Compound	System	Method	Remark	Result
wurtzite GaN with Be on 8.33% of the cation sites and Ti on 8.33% of the cation sites	stress-free, one quasi-random Ga40Be4Ti4N48 cell, lowest unconstrained path found for polarization reversal in 48 formula units	r²SCAN	not checked against measurements	switching barrier Eb 95.9 meV per formula unit
Ce-substituted wurtzite Zn0.67Mg0.33O (cation-site fraction 4.17%) with compensating cation vacancies (cation-site fraction 4.17%)	stress-free, one quasi-random Zn28Mg16Ce2O48 cell, uniform polarization reversal through the layered hexagonal structure	GGA-PBEsol	not checked against measurements	switching barrier Eb 41.1 meV per formula unit; energy difference between the reversed and initial states at fixed dopant positions -5.8 meV per formula unit; Psp (half the switching charge along c) 70.7 μC/cm²
HfO2 (Pca2₁) doped with Ti at 6.25% of the cation sublattice	(001) film at 0% biaxial strain, one quasi-random Hf30Ti2O64 cell, uniform polarization reversal through the tetragonal structure	HSE06 on r²SCAN+rVV10 geometries	not checked against measurements	switching barrier Eb 65.3 meV per formula unit
polar orthorhombic (Pca21) ZrO2 with Y on 6.25% of the cation sites and Cl on 3.12% of the anion sites	stress-free, one quasi-random Zr30Y2O62Cl2 cell, uniform polarization reversal through the tetragonal structure	GGA-PBEsol	not checked against measurements	switching barrier Eb 63.0 meV per formula unit; energy difference between the reversed and initial states at fixed dopant positions 3.7 meV per formula unit; Psp (half the switching charge along c) 52.0 μC/cm²